First-principles data

Crystal & Case & Method & Remark & Result \\
\hline
clean (111) surface of germanium in its 2×2 adatom reconstruction & reaction SnCl4(g) → SnCl3* + Cl* (dissociative adsorption; SnCl3 goes to the Ge rest atom and Cl to the Ge adatom) at an adatom and the nearest rest atom (bare Ge and bare Ge), 1.66 nm² cell & HSE06-D3(BJ)//r2SCAN+rVV10 & r2SCAN+rVV10 missed its lab check on barriers & activation energy with respect to the adsorbed reactant 0.04 eV; apparent barrier referenced to separated reactants -1.42 eV; reverse activation energy 0.99 eV \\
a-InZnO (In:Zn = 2:1) & Zn atom (bonded to 4 O; 3.37 Å from the defect) at an O vacancy (charge +2; the missing O was bonded to 4 In; nearest metals In at 2.3 Å, In at 2.4 Å, In at 2.5 Å, In at 2.8 Å and Zn at 3.4 Å) & r²SCAN & such values missed their lab check; a learned potential made the glass; the sign means little, as η is near 1 & ⁶⁷Zn NQCC (C_Q) 23.6 MHz; electric-field-gradient (EFG) asymmetry η 0.91 \\
a free-standing (100) film of 6 cation layers cut from θ (C2/m) Al2O3 & indexed on a 11.8 × 2.9 × 5.6 Å cell, 2×1 cell, with 1 × (O replaced by 2 Cl) on each face per 33 Å² cell & r2SCAN+rVV10 & not checked against measurements; the k-mesh can miss a band edge & mean ionization potential (IP) of the top and bottom surfaces 8.35 eV; mean of the top- and bottom-surface EAs 4.03 eV; computed bandgap energy (counting any surface states) 4.32 eV \\
Al(CH$_{3}$)$_{2}$Cl* → Al(CH$_{3}$)$_{2}$* + Cl* on Al/Ni-terminated NiAl(110) with 3.0 (EtCp) per nm² already adsorbed & 1.64 nm² cell & harmonic transition-state theory on optB88-vdW//rev-vdW-DF2 & the same calculation in rev-vdW-DF2 missed its lab check on clean surfaces' barriers; getting through the layer probably has a higher barrier; may be too fast, as any rise to the separated fragments isn't counted & log10 of the reactive sticking probability at 300 °C, assuming no blocking by the layer -8.3 \\
α-cristobalite SiO$_{2}$(101) slab bearing 4.9 single silanols (≡Si-OH) per square nanometer of surface & band of the Se-H stretch of SeH bonded to Hf (one mode per cell) at the reacting site after the step O-HfCl3* + H2Se → O-HfCl2(SeH)* + HCl (earlier: HfCl4 binds at O-H and loses Cl as HCl), 1.6 nm² cell & HSE06-D3(BJ) & such values missed their lab check in r2SCAN+rVV10; the product may have lower forms & harmonic frequency 2439 1/cm \\
a-InZnO (In:Zn = 1:3) & O atom (neighbours Zn at 1.93 Å (which has 4 O), Zn at 1.98 Å (4 O), Zn at 2.03 Å (4 O), In at 2.25 Å (5 O)), defect-free, quenched sample 7 & LAK ΔSCF on r2SCAN geometries & not checked against measurements; a learned potential made the glass & O 1s binding energy relative to the average for oxygen in the defect-free film 0.46 eV \\
Si(100)(2×1) with two Cl atoms per dimer (one on each Si) & etch step (*Si)2(*SiCl)CCl → the surface without it + CCl2(g) (CCl2 leaving, with its neighbour's Cl; C in place of the reacting Si atom), 1.18 nm² cell & r2SCAN+rVV10 & for the first to leave a perfect terrace; its k-points omit Γ, so the gap may be too wide; other bonds change too & computed E$_{LUMO}$ − E$_{HOMO}$ of the reacted thin slab (surface states counted, any gas product removed) 0.76 eV \\
CdTe (F-43m) with Li on 1.56% of the Cd sites (2.3×10²⁰ cm⁻³) & periodic array of neutral dopants, at the undoped r2SCAN+rVV10 lattice, no spin-orbit coupling & LAK on r2SCAN geometries & not checked against measurements & Fermi velocity relative to that of the undoped band, corrected for supercell zone folding 0.98; band-unfolding weight on the Fermi surface 98 %; Li-projected weight of the band at E$_{F}$ 0.2 %; Fermi-surface band character from the original atom on the dopant site, before substitution 0.3 % \\
m-ZrO$_{2}$($\bar{1}$11), clean surface & etch step *OH + *OH → *O + H2O(g) (H2O forming from OH and a neighbouring OH; once the site has reacted with 2 HF), 1.33 nm² cell & r2SCAN+rVV10 & not checked against measurements; a better way to the gas may need less; the initial surface may have a lower form & overall activation barrier including product desorption (maximum energy increase from any state to a subsequent one) 2.86 eV \\
interstitial O in a non-crystalline In-Ga-Zn mixed oxide (In:Ga:Zn = 1:3:6 by moles of metal) & mean over sites & r2SCAN + transition-state theory & a learned potential made the glass; not checked against measurements; it may sooner change its charge at some sites; a lower hop is often missed & log₁₀(k/s⁻¹) for the lowest-barrier hop of the excess oxide ion, q = -2, 100 °C 2.8; log₁₀(k/s⁻¹) for the lowest-barrier hop of the excess oxide ion, q = -2, 250 °C 5.7; log₁₀(k/s⁻¹) for the lowest-barrier hop of the excess oxide ion, q = -2, 400 °C 7.3 \\
β-Si$_{3}$N$_{4}$(10$\bar{1}$0) with NH$_{2}$ and NH coverages of 4.5 and 4.5 nm⁻² & etch step (*N)3Si(NH2) + HCl(g) → (*N)2SiCl(NH2) + *NH (HCl breaking the Si-N back bond), 1.32 nm² cell & r2SCAN+rVV10 & charges from the smooth valence density & net Bader charge on the atoms originating from the gas, with the products adsorbed -0.33 e \\
gaseous RuO & name: ruthenium monoxide & G0W0@ωB97X-D3(BJ)//ωB97X-D3(BJ) & not checked against measurements & electron binding energy of occupied level 7, numbered downward from the highest with degenerate levels taken together 12.0 eV; electron binding energy of occupied level 8, numbered downward from the highest with degenerate levels taken together 13.4 eV; electron binding energy of occupied level 9, numbered downward from the highest with degenerate levels taken together 13.6 eV; electron binding energy of occupied level 10, numbered downward from the highest with degenerate levels taken together 26.2 eV; electron binding energy of occupied level 11, numbered downward from the highest with degenerate levels taken together 28.0 eV \\